When Li3SnGe2 (Cmcm) is calculated with rev-vdW-DF2, the E_form is -0.3 eV atom⁻¹. We ran DFT (PBEsol) on Mo2Al3B2 (Cmmm) and found that its ρ_calc is 5.80 g/cm³, its E_hull (compound itself excluded from the hull) is 98 meV per atom and its electronic density of states at the Fermi level N(E_F) is 0.38 per eV per atom. We ran r²SCAN+rVV10 on Li4In7AlGe4Sb4 (R3m) and found that its magnetization M is 0.0 μB per atom. We ran hybrid DFT (HSE06) on Na2MgNb4O8 (P2/m) and found that its computed lowest direct bandgap is 2.34 eV, its ρ_calc is 5.79 g/cm³ and its E_hull (compound itself excluded from the hull) is 8 meV per atom. We ran hybrid DFT (HSE06) on Sr2Ca2Dy2NiAl2O11 (C2/m) (remark: 4f levels left out) and found that its computed lowest direct bandgap is 4.63 eV. We ran DFT (r2SCAN) on MoN2 (P-6m2) and found that its shear modulus is 218 GPa and its modulus of elasticity in tension is 541 GPa. We ran DFT (r2SCAN) on Ir2Pt6BeSi3 (101) (P-4m2) and found that its E_surf is 2.1 J/m2. When K6MgCl8 (P63/mmc) is calculated with DD-RSH-CAM, the computed energy gap is 8.9 eV. We ran DFT (r2SCAN) on TiIr2Be (Fm-3m) and found that its shear modulus is 139 GPa and its modulus of elasticity in tension is 354 GPa. When CuHg2GaTe4 (P-42m) is calculated with r²SCAN+rVV10, the ρ_calc is 7.08 g/cm³, the E_hull (compound itself excluded from the hull) is 16 meV per atom and the crystal binding energy relative to isolated atoms is 2.56 eV atom⁻¹. We ran DFT (r2SCAN) on Hf3TiNi2Pd2Ge4 (Cmm2) and found that its shear modulus is 74 GPa and its modulus of elasticity in tension is 190 GPa. We ran r²SCANh on HfGeO4 (Cmcm) and found that its computed lowest direct bandgap is 4.89 eV, its ρ_calc is 6.77 g/cm³ and its E_hull (compound itself excluded from the hull) is 160 meV per atom. We ran DFT (r2SCAN) on BaOs4B4 (P42/n) and found that its ρ_calc is 13.09 g/cm³, its E_hull (compound itself excluded from the hull) is 79 meV per atom, its crystal binding energy relative to isolated atoms is 6.78 eV atom⁻¹ and its electronic density of states at the Fermi level N(E_F) is 0.72 per eV per atom. We ran r²SCAN+U on Al2VO5 (Cmcm) (remark: the magnetic order is undecided) and found that its site magnetic moment (max.) is 0.79 μB, its saturation magnetization is 0.15 T and its ferromagnetic stabilization energy relative to the lowest competing magnetic order is 0.0 meV per magnetic atom. When α-PdCl2 (Pnnm) is calculated with hybrid DFT (HSE06), the computed energy gap is 2.4 eV. When Li4MoO5 (Cc) is calculated with r²SCAN+U, the magnetization M is 0.0 μB per atom. We ran DFT (r2SCAN) on BeGa4S7 (C2) and found that its cell volume per atom is 20 Å³ per atom. When Mo3O7F2 (Cmcm) is calculated with DFT (r2SCAN), the minimum plasma frequency over polarization directions is 1.21 eV, the principal plasma energy ratio ħω_p,mid/ħω_p,max is 0.86, the solar absorptance α_s (flat surface) is 51 %, the T_vis (daylight, 200 nm thick film) is 4 %, the LSPR quality factor −ε′/ε″ (λ = 555 nm) is 0.00 and the optical reflectance for 555 nm light is 22 %. We ran r²SCAN+U on TiNbO4 (C2/m) and found that its cell volume per atom is 11 Å³ per atom. We ran hybrid DFT (HSE06) on LiBa2AgB2S6 (P21/c) and found that its cell volume per atom is 24 Å³ per atom. When CuAl4O8H3 (R-3m) is calculated with DFT (r2SCAN), the high-frequency dielectric constant is 3.56, the minimum optical phonon frequency at q = 0 is 46 1/cm, the wavenumber of the highest vibrational mode at the Brillouin zone center with TO–LO splitting is 1982 1/cm and the mean wavenumber of the polar vibrational modes is 115 1/cm. When Si2Te3 (P6122) is calculated with hybrid DFT (HSE06), the cell volume per atom is 38 Å³ per atom. We ran r²SCAN+rVV10 on Ca2SnGeTe4 (Pm) and found that its cell volume per atom is 31 Å³ per atom. We ran hybrid DFT (HSE06) on Ba2GeP4 (I-42d) and found that its computed lowest direct bandgap is 1.81 eV. When YCo3O6 (C2/c) is calculated with DFT (r2SCAN), the E_form is -2.0 eV atom⁻¹. We ran r²SCAN+U on La3Co2NbO9 (P21/c) and found that its shear modulus is 62 GPa and its modulus of elasticity in tension is 163 GPa. We ran hybrid DFT (HSE06) on Ga3AlN4 (I-42m) and found that its cell volume per atom is 11 Å³ per atom. We ran DFT (r2SCAN) on Cr4C3N (101) (Fmm2) (no spin) and found that its E_surf is 3.6 J/m2. When Nb3W (001) (Pmma) is calculated with DFT (r2SCAN), the E_surf is 2.7 J/m2. When LiZnGaAs2 (P-4m2) is calculated with DFT (r2SCAN), the magnetization M is 0.0 μB per atom. When KMgHF2 (P4/mmm) is calculated with r²SCAN+rVV10, the cell volume per atom is 12 Å³ per atom. When HfTiTa3Nb3 (R-3m) is calculated with DFT (r2SCAN), the cell volume per atom is 18 Å³ per atom.